Computed values

According to PBEsol, CuPt-ordered InSb0.5As0.5 has a density of 5.687 g/cm3 and a mean nearest-neighbour (NN) spacing of 2.679 Å.
At the PBEsol level, MgZnAl4S8 (F-43m, no. 216) shows a density of 2.957 g/cm3, a mean nearest-neighbour (NN) spacing of 2.374 Å, a lattice parameter a of 10.07 Å and a mean S-site bond distance (CN = 4) of 2.402 Å.
At the PBE level, MnPd2Sb (P4/mmm, no. 123) (opposite spins on successive (001) layers) shows a density of 9.739 g/cm3 and a mean nearest-neighbour (NN) spacing of 2.851 Å.
At the PBEsol level, Ca2Hf2SnCl5 (Immm) shows a density of 5.250 g/cm3, a mean nearest-neighbour (NN) spacing of 2.676 Å, a lattice parameter a of 4.036 Å, a b-axis length of 7.183 Å, a lattice parameter c of 16.00 Å and a mean Sn-site bond distance (CN = 6) of 2.878 Å.
At the PBE+D3(BJ) level, Al4NPAs2 (Pmm2, no. 25) shows a density of 3.151 g/cm3, a mean nearest-neighbour (NN) spacing of 2.123 Å, a lattice parameter a of 3.718 Å, a b-axis length of 6.219 Å, a lattice parameter c of 6.901 Å and an average distance from the Al site to its first coordination shell of 2.136 Å.
According to PBE, Rb3GaP2 (C2/c, no. 15) has a density of 2.549 g/cm3, a mean nearest-neighbour (NN) spacing of 2.817 Å, a lattice parameter a of 13.62 Å, a b-axis length of 9.266 Å, a lattice parameter c of 8.313 Å and a conventional unit cell angle β of 105.4 deg.
At the PBE level, WNb2 (P-3m1, no. 164) shows a density of 11.85 g/cm3, a mean nearest-neighbour (NN) spacing of 2.814 Å, a lattice parameter a of 4.610 Å, a lattice parameter c of 2.814 Å and a mean Nb-site bond distance (CN = 8) of 2.820 Å.
Experiment gives ZrMo2 (Fd-3m) a density of 8605 kg/m³ (C15 Laves, polycrystal, X-ray density) and a = 7.596 Å (C15). At the PBE level, C15 ZrMo2 (Fd-3m) shows a density of 8.518 g/cm3, a mean nearest-neighbour (NN) spacing of 2.847 Å, a lattice parameter a of 7.615 Å and a mean Mo-site bond distance (CN = 6) of 2.692 Å.
According to PBEsol, CuYOS (R3m, no. 160) has a density of 5.294 g/cm3, a mean nearest-neighbour (NN) spacing of 2.205 Å, a lattice parameter a of 3.811 Å, a lattice parameter c of 15.00 Å and a mean Y-site bond distance (CN = 3) of 2.209 Å.
Measurements on SrHfO3 (Pm-3m) find a = 4.08 Å (E2_1 (perovskite type), listed as cubic, diffraction). Measurements on SrHfO3 (orthorhombic perovskite, Pnma) find a density of 7.6 g/cm³. At the PBEsol level, cubic SrHfO3 (Pm-3m, no. 221) shows a density of 7.591 g/cm3, a mean nearest-neighbour (NN) spacing of 2.218 Å, a lattice parameter a of 4.096 Å and a shortest Hf nearest-neighbor distance of 2.048 Å.
At the LDA level, AlGe2TaO6 (Fm-3m, no. 225) shows a density of 6.836 g/cm3, a mean nearest-neighbour (NN) spacing of 2.026 Å, a lattice parameter a of 7.585 Å and a mean Al-site bond distance (CN = 6) of 1.850 Å.
According to PBEsol, Sc2InAlO6 (P-6m2, no. 187) has a density of 4.687 g/cm3, a mean nearest-neighbour (NN) spacing of 1.995 Å, a lattice parameter a of 3.382 Å, a lattice parameter c of 11.72 Å and a mean In-site bond distance (CN = 5) of 2.044 Å.